First-principles data

Na2TiO3 in Fddd by r2SCAN+rVV10 => volume 10.6 Å3/atom
ZrBrCl in P-6m2, temperature: 300 by r2SCAN+rVV10 => four-phonon scattering fraction for heat-carrying modes at 300 K from the Boltzmann transport equation with r2SCAN 4 %, MFP below which phonons contribute 50% of κ_lat at 300 K (r²SCAN, BTE) 60.7 nm
WSF4 in I4mm by r2SCAN+rVV10, at 0 K, by one route => spontaneous polarisation 80.6 μC cm⁻²
hexagonal Mg3BN3 by HSE => calculated E_gap 2.59 eV
BaMgSe2 in Cmc21 by r2SCAN+rVV10, for one domain at 0 K => absolute c-axis piezoelectric strain coefficient d33 76.7 pC/N
Sc2NH in P3m1 by r²SCAN => D_calc 3.59 g/cc, cohesive energy 5.12 eV atom⁻¹, D(EF) 0.422 per eV per atom
KF3 in Pnnm by r2SCAN+rVV10 => D_calc 2.46 g/cc, cohesive energy 2.49 eV atom⁻¹
TaWO5(ClO2) in P-1 by r2SCAN+rVV10 => volume 13.8 Å3/atom
NaTl2Sn in I4/mmm by anisotropic Eliashberg theory in PBEsol => Tc obtained by solving the anisotropic Eliashberg equations 2.5 K
C15 ScAl2 by GGA-PBEsol => volume 17.8 Å3/atom
Ba2PdO3 in Immm by r²SCAN => D_calc 6.78 g/cc, E_compound − E_competing phases -72 meV/atom, cohesive energy 4.98 eV atom⁻¹
Li2IrSb in F-43m by r2SCAN+rVV10 => total magnetic moment per atom 0.00 μB/atom
YbMg(CO3)2 in R-3 by r²SCAN => formation enthalpy -2.28 eV atom⁻¹
Na2(NO3)Cl in P2/c by r2SCAN+rVV10 => D_calc 2.28 g/cc, cohesive energy 3.75 eV atom⁻¹
Ti2O3(OH)2·2H2O in Pmn21 by r²SCAN => volume 8.9 Å3/atom
AgAuS in Cmme by a learned potential, harmonic, on a structure that the potential relaxed and DFT didn't => frequency of the softest zone-centre optic mode with a machine-learning interatomic potential (negative when imaginary) 24 cm-1, MLIP highest zone-center phonon frequency without the non-analytical correction 345 cm-1, phonon ω_min over cell-doubling q (ML potential, < 0 if imaginary) -14 cm-1, largest imaginary phonon frequency from a machine-learning potential (given as negative, 0 if none) -14 cm-1, highest phonon wavenumber calculated with a machine-learning force field 355 cm-1
Sn3Se2S4 in P-3m1 by r2SCAN+rVV10 => K0 35 GPa
CsNaThTe3 in Cmcm by r²SCAN => total magnetic moment per atom 0.00 μB/atom
CaZnPH in P3m1 by r²SCAN => largest principal effective mass of holes 0.49 mₑ, valence-band DOS effective mass 0.42 mₑ, VB1–VB2 splitting at the VBM 0.39 eV, minimum energy spacing between the highest and second-highest valence bands near the band edge 0.32 eV
Li3NbO4 in Cmcm by r2SCAN+rVV10 => maximum zone-center phonon frequency without the nonanalytic correction 818 cm-1, scattering efficiency S of the strongest band at Raman shifts from 120 to 400 cm⁻¹ 93.5 10⁻⁹ per cm and steradian, total Raman efficiency S_tot in the 120–400 cm⁻¹ window without LO lines 315.3 10⁻⁹ per cm and steradian, integrated intensity of the strongest Raman peak between 120 and 400 cm⁻¹ relative to the whole spectrum 8 %
Sr2OsH6 in Fm-3m by the Bethe-Salpeter equation (on r2SCAN's bands) => lowest singlet exciton binding energy from the Bethe–Salpeter equation 0.930 eV, singlet–triplet exchange splitting of the lowest exciton 173.8 meV
LiMgI3 in R3 by r2SCAN+rVV10 => formation enthalpy -1.27 eV atom⁻¹
scheelite-type SrZnF4 by r²SCAN => formation enthalpy -3.40 eV atom⁻¹
CaSn in Cmcm by r²SCAN => D_calc 4.35 g/cc, E_compound − E_competing phases -44 meV/atom, cohesive energy 3.42 eV atom⁻¹, D(EF) 0.41 per eV per atom
BiSBr in Pnma by r2SCAN+rVV10 with independent particles and r2SCAN+rVV10's gap, where absorption reaches 1 per μm (remark: by direct transitions alone, 0.15 eV above the indirect gap) => absorption onset (α = 1 μm⁻¹) 2.17 eV
Cs3Na2LiSb2 in P63/mmc, gap: HSE06, wavelength: 589, thickness: 50 by an independent-particle absorption spectrum (r2SCAN, shifted to HSE06's gap) => calculated absorption onset offset E_onset − Eg 0.36 eV, real refractive index (589 nm) 3.30, birefringence at 589 nm 0.111
CaIr2Si2 in I4/mmm by GGA-PBE => total magnetic moment per atom 0.00 μB/atom
LiHfRh2 in Fm-3m by GGA-PBEsol => formation enthalpy -0.66 eV atom⁻¹
K2Mg3SiP4 in C222 by a calculation of effective masses (r2SCAN on HSE06's structure, without spin-orbit coupling) => mean hole effective mass mh* 0.89 mₑ, m*_DOS,e 1.19 mₑ, effective electron mass mn* in the direction of lowest mass 0.38 mₑ, electron effective mass in the heaviest direction 6.20 mₑ, interband spacing to the next-higher band at the electron band edge 1.13 eV, valence-band DOS effective mass 1.01 mₑ
Mg3TiC in P4/mmm by r²SCAN => D_calc 2.62 g/cc, E_compound − E_competing phases 193 meV/atom, cohesive energy 3.69 eV atom⁻¹, D(EF) 0.27 per eV per atom
Hg2WO4 in C2/c by an optimally tuned hybrid (PBE-based, with a spin-orbit correction) => calculated Eg,dir − Eg,fund (OT hybrid functional) 0.79 eV
NaBa2LuF8 in Cm by r²SCAN => total magnetic moment per atom 0.00 μB/atom